Calculated properties

Task: estimate the r2SCAN result for gallium-site cobalt (Co(Ga)) in ordered Ga0.75Al0.25P (space group P-43m, cubic) (an ordered alloy) (remark: this charge state isn't settled).
Answer: Bader charge of the Co atom (defect charge 0) 0.53 e

Q: What does r2SCAN give for the cobalt interstitial (Co(i)) in ordered PbZr0.5Ti0.5O3 (space group R3m, rhombohedral) (remark: this charge state isn't settled)?
A: The Bader charge of the Co atom (defect charge +7) is 1.48 e, the Bader charge of the Co atom (defect charge +5) is 1.36 e, the Bader charge of the Co atom (defect charge +3) is 1.31 e, the Bader charge of the Co atom (defect charge +2) is 1.01 e, the Bader charge of the Co atom (defect charge +1) is 0.74 e and the Bader charge of the Co atom (defect charge 0) is 0.53 e.

Q: What does r2SCAN+rVV10 give for Co on Cd's site in Mg3CdTe4 (space group P-43m) (an ordered alloy)?
A: The Bader charge of the Co atom (defect charge +1) is 0.66 e, the Bader charge of the Co atom (defect charge 0) is 0.66 e and the Bader charge of the Co atom (defect charge -1) is 0.38 e.